crystal & symmetry & system & method & remark & result \\
\hline
zinc lead selenide Zn₃PbSe₄ & Pm3̄m & - & PBEsol & doubtful: the cell and its end members may not have kept one structure & mixing enthalpy with respect to Fm3̄m PbSe and Fm3̄m ZnSe 117.6 meV/atom \\
hafnium titanium carbide Hf₂TiC₃ & P3̄m1 & neutral hafnium antisite on the titanium site, 48-atom supercell & HSE06 & - & density of electronic states g(E) within roughly 0.4 eV on either side of the Fermi level 0.106 states/eV per atom \\